formula & system & method & remark & result \\
\hline
inward diffusion of C at the ferromagnetic Ni(111) surface & 2.1 C atoms/nm², from its most stable site up to 2.15 Å deep to that 2.15 to 4.3 Å deep & rev-vdW-DF2 + harmonic transition-state theory & this method missed its lab check & common logarithm of the first-order rate constant (s⁻¹) at 200 °C -10.9; common logarithm of the first-order rate constant (s⁻¹) at 300 °C -6.8; common logarithm of the first-order rate constant (s⁻¹) at 400 °C -3.8 \\
inward diffusion of F at γ-TiAl(110) terminated by Al & indices of the four-atom cell, the most weakly bound atom of an adsorbed layer of 4.4 F atoms/nm² (3 per cell), with the others left on the surface, from its most stable site on the surface to that up to 2.15 Å deep & BEEF-vdW + harmonic transition-state theory on rescaled rev-vdW-DF2 geometries and vibrations & not checked against measurements; the saddle leads to a state with another adatom moved & common logarithm of the first-order rate constant (s⁻¹) at 200 °C -15.2; common logarithm of the first-order rate constant (s⁻¹) at 300 °C -10.3; common logarithm of the first-order rate constant (s⁻¹) at 400 °C -6.9 \\
ZnSnO3 (amorphous) & reaction Sn-O + H2 → Sn-H + H-O of one molecule with one Sn-O bond, at one 2 Å bond picked as typical, with the attacked Sn bonded to 5 O, and the leaving O to 2 Sn and 1 Zn at angles of 126° and 132° to the bond & transition-state theory on r²SCAN+rVV10 & not checked against measurements; a learned potential made the glass; may be several orders of magnitude too high; the search is unsure in glasses with a metal; reducing the cations instead may be far more favourable; the attacked bond doesn't fully break; no tunnelling or back reaction & log10 of the reaction rate constant k in s⁻¹ at 25 °C, starting from the molecular precursor state beside the bond -5.3; decadic logarithm of the rate in s⁻¹, normalised per bond, with the dissolved molecules in equilibrium with 1 bar of gas at 25 °C -19.1 \\
outward diffusive transport of O at the mixed Ni–Si termination of NiSi(010) & axes b < a < c, 1.7 O atoms/nm², from its most stable site up to 2.15 Å deep to that on the surface & RPBE + harmonic transition-state theory on rescaled rev-vdW-DF2 geometries and vibrations & not checked against measurements; a whole plane shifted sideways, so it may depend on the slab's size; a lower route may have been missed; rough, as the saddle is mainly a motion of other atoms & common logarithm of the first-order rate constant (s⁻¹) at 200 °C 7.1; common logarithm of the first-order rate constant (s⁻¹) at 300 °C 8.1; common logarithm of the first-order rate constant (s⁻¹) at 400 °C 8.9 \\
inward chlorine diffusion at Al3Ti(110) (Al-terminated) & 1.4 Cl atoms/nm², from its most stable site on the surface to that 2.15 to 5 Å deep & r²SCAN+rVV10 + harmonic transition-state theory on rescaled rev-vdW-DF2 geometries and vibrations & not checked against measurements; the saddle leads to a state with a displaced host atom & common logarithm of the first-order rate constant (s⁻¹) at 200 °C -52.5; common logarithm of the first-order rate constant (s⁻¹) at 300 °C -41.3; common logarithm of the first-order rate constant (s⁻¹) at 400 °C -33.5 \\
outward diffusion of fluorine at the Ni-terminated δ-Ni2Si(100) surface & axes b < a < c, the most weakly bound atom of an adsorbed layer of 9.6 F atoms/nm² (5 per cell), with the others left on the surface, from its most stable site up to 2.15 Å deep to that on the surface & r²SCAN+rVV10 + harmonic transition-state theory on rescaled rev-vdW-DF2 geometries and vibrations & not checked against measurements; the layer reconstructs the surface, and other reconstructions may be lower; a whole plane shifted sideways, so it may depend on the slab's size; the saddle leads to a state with another adatom moved & common logarithm of the first-order rate constant (s⁻¹) at 200 °C 10.3; common logarithm of the first-order rate constant (s⁻¹) at 300 °C 10.7; common logarithm of the first-order rate constant (s⁻¹) at 400 °C 11.0 \\
Hf2Si2O5N2 (amorphous) & reaction Si-N + H2 → Si-H + H-N of one molecule with one Si-N bond, at one 1.71 Å bond picked for a low transition state, with the attacked Si bonded to 2 O and 2 N, and the leaving N to 1 Si and 3 Hf at angles of 84°, 123° and 134° to the bond & transition-state theory on r²SCAN+rVV10 & not checked against measurements; a learned potential made the glass; other bonds change too; may be several orders of magnitude too high; the search is unsure in glasses with a metal; rough, as the saddle's unstable mode wasn't resolved; the attacked bond doesn't fully break; a higher saddle may lie on the way; no tunnelling or back reaction & log10 of the reaction rate constant k in s⁻¹ at 25 °C, starting from the molecular precursor state beside the bond -9.5; decadic logarithm of the rate in s⁻¹, normalised per bond, with the dissolved molecules in equilibrium with 1 bar of gas at 25 °C -18.2 \\
outward F diffusion at Mo3Si(110) (Si-terminated) & the most weakly bound atom of an adsorbed layer of 10.3 F atoms/nm² (7 per cell), with the others left on the surface, from its most stable site 2.15 to 4.3 Å deep to that up to 2.15 Å deep & BEEF-vdW + harmonic transition-state theory on rescaled rev-vdW-DF2 geometries and vibrations & not checked against measurements & common logarithm of the first-order rate constant (s⁻¹) at 200 °C 10.2; common logarithm of the first-order rate constant (s⁻¹) at 300 °C 10.7; common logarithm of the first-order rate constant (s⁻¹) at 400 °C 11.0 \\